Calculated properties

Formula & Space group & Method & Result \\
\hline
orthorhombic RbVO(SO₄)₂ & #19 & r2SCAN shifted to the HSE06 gap & static refractive index n(0) 1.79; clamped-ion dielectric permittivity ε(∞) 3.19; optical constant n at 589 nm 1.85; optical birefringence (λ → ∞) 0.084; Δn at 589 nm 0.142; ν_d 14 \\
monoclinic praseodymium orthovanadate & #14 & r2SCAN meta-GGA & effective mass of electrons at an angle of 4° to the normal of the ab plane 3.5 m₀; electron m* (∥ b) 4.2 m₀; electron mass 4° off the a-axis 13 m₀ \\
monoclinic Ag₃In₂GaSe₆ & #5 & r2SCAN+rVV10 & main component V_zz of the EFG tensor at Ga -0.24 ×10²¹ V/m²; asymmetry parameter of the electric field gradient at Ga 0.75; modulus of the gallium nuclear quadrupole coupling e²Qq/h 1.00 MHz; highest nuclear quadrupole resonance frequency of gallium 0.544 MHz \\
hexagonal Y₂SnN & #194 & r2SCAN meta-GGA & width of the hyperbolic region 0.00 eV; average interband contribution to Im(ε) in the 800–2500 nm range 26 \\